| formula | symmetry | case | method | mean nearest-neighbour distance [Å] | film thickness t from the outermost nuclear positions [Å] | shortest interatomic distance [Å] |
|---|---|---|---|---|---|---|
| rhombohedral rubidium hexafluoroantimonate | R-3 | (11-20) slab, 11.6 Å film | DFT-r2SCAN | 2.023 | 10.56 | 1.884 |
| β-brass (CuZn) | Pm-3m | (110) surface, 10.3 Å film | DFT-PBEsol | 2.503 | 8.436 | 2.474 |
| BaBiO2Br | I4mm | (100) surface, 6.1 Å film | DFT-PBEsol | 2.423 | 4.837 | 2.103 |
| monoclinic Hf2S3O | P21 | (001) slab, 6.6 Å film | DFT-PBE | 2.212 | 5.715 | 1.996 |